Calculated properties

* Rb2Na2ZrS3Se (P1): PET-OMat-S (machine-learned potential) cell volume per atom 38 Å³ per atom
* KNa2Au3SbP (R3m): vdW-DF highest Γ-point phonon frequency of the simulation cell 298.1 cm-1
* TiNbWRu (Pmmm): MACE-MPA-0 (machine-learned potential) (remark: without LO-TO splitting) highest Γ-point phonon frequency 236 cm-1
* CsNa2BiBr6 (R3), -2.4% equibiaxial strain in (0001): r2SCAN meta-GGA lowest q = 0 optical phonon frequency ν_opt (minus sign if imaginary) 31.03 cm-1, average high-frequency dielectric constant 3.287, long-wavelength index of refraction (isotropic average) 1.813, birefringence (n_e − n_o) -0.012